- cinnabar (HgS) (P3221), Se substituting for S, 1 in 12: HSE06@PBE calculated maximum bandgap in the neighbourhood of the Fermi energy 1.848 eV, calculated HOMO-LUMO energy gap ΔE_HL 1.848 eV [lab value: undoped HgS (cinnabar (alpha), P3121): band gap = 2.1 eV (direct)]
- monoclinic aluminum gallium arsenide (Al2Ga3As5) (#8), substitutional Sn on the Al site (Sn(Al)) (site 2 of 2), on 1 of 6 sublattice sites: PBE a-axis lattice constant 7.138 Å, lattice parameter b 4.118 Å, c 16.80 Å, doped-site bond distance d_avg, averaged over the 4 nearest neighbours 2.688 Å, change in average atomic volume 2.726 %
- CsAuBr3 perovskite (I4/mmm): PBE atomic volume 37 Å3/atom
- indium gallium sulfide (In3GaS4), isolated sheet: r2SCAN frequency of the highest optical mode at Γ in the computed cell 333.5 cm-1, mixing enthalpy ΔH_mix with respect to GaS and InS in the same 2D structure 18.62 meV per atom
- rhombohedral cadmium zinc oxide (CdZn2O3) (#146): PBEsol atomic volume 13 Å3/atom
- tetragonal BaCdSbF (#129), (100) surface, 4.6-Å-thick slab: rev-vdW-DF2 calculated E_gap 0.5 eV
- trigonal Pd-Ni compound PdNi2 (#164): MACE-MPA-0 (machine-learned potential) G_H 78.94 GPa, polycrystalline Young's modulus (Hill) 207.8 GPa, C11 312.3 GPa, C12 138.0 GPa, C13 116.5 GPa, C33 330.2 GPa
- V2MnFe (P4/mmm), neutral V vacancy, 32-atom cell: r2SCAN (remark: doubtful) average DOS within approximately ±0.4 eV of the Fermi level 0.663 states/eV per atom, electron spin polarization in an energy window around E_F 14.82 %, cell spin magnetic moment 8.194 μ_B, maximum site-projected spin moment 2.369 μ_B